Calculated properties

With r2SCAN, we obtain for Y4PdGa12 (Im-3m) a magnetic moment of 0.00 μB per atom.

Calculations on O5 Ru1 Sr2 (Pnma) with r2SCAN yield a magnetic moment of 0.00 μB per atom.

Calculations on KNa3Ge12P12 (P4/m) with r²SCAN+rVV10 yield a magnetic moment of 0.00 μB per atom.

Calculations on As1 Ta2 W2 (I4/mmm) with r2SCAN yield a magnetic moment of 0.00 μB per atom.